Computed values

Si2Cl6 adsorbed on the silicon-terminated (112) face of tetragonal MoSi2 already carrying 16.9 silicon adatoms per square nanometer (surface cell area 1.24 nm²) was studied in RPBE//rev-vdW-DF2 (remark: the same calculation in rev-vdW-DF2 missed its lab check on clean surfaces; the surface itself rearranges; the layer rearranges into a lower form than its reference; the layer has a lower arrangement that the search missed), where its adsorption energy (negative if bound) equals 0.57 eV and its change in adsorption energy from the clean surface (positive if weaker) equals 0.19 eV.